Computed values

With RPBE on r2SCAN+rVV10 geometries, we obtain for one Mn atom on free-standing pristine monolayer h-BN (remark: the same calculation in r2SCAN+rVV10 missed its lab check) a binding energy at the most stable site, relative to the free atom (positive = bound) of -0.07 eV and a transition-state energy for penetration relative to the free atom of 5.99 eV.